Computed values

With DFT (r2SCAN), we obtain for monoclinic SiPN3 [P21, No. 4] a heat of formation of -0.81 eV per atom.

Calculations on hexagonal TiTa2B6 [P6/mmm, No. 191] with DFT (r2SCAN) yield a heat of formation of -0.85 eV per atom.